Formula	Space group	Functional	Result
Li4ZnSi2	R-3m	DFT (LDA)	density 2.37 g/cm³; states at Fermi level 0.12 per eV per atom
Ni6Si2B	P-62m	DFT (PBE)	density 7.48 g/cm³; energy above competing phases -15 meV/atom; cohesive energy 5.36 eV/atom; states at Fermi level 0.46 per eV per atom